Computed values

With DFT (r2SCAN), we obtain for La2MgGeO6 in Cc an enthalpy of formation of -3.08 eV atom⁻¹.
With DFT (r2SCAN), we obtain for SrIn2WTe6 in P1 an enthalpy of formation of -0.65 eV atom⁻¹.